Cl-adsorbed Pt(110) (θ = 1.1 Cl/nm², initially adsorbate-free surface) (surface area of 0.87 nm² per cell) was studied in r2SCAN+rVV10 (remark: from a provisional projection; its electronic state is in doubt; r2SCAN+rVV10's magnetism here may be an artefact), where its bond-averaged Cl-Pt ICOHP for added Cl atoms with Pt coordination number 2 equals -2.30 eV and its mean BO(Cl–Pt) by ICOBI, added Cl bonded to 2 Pt equals 0.34.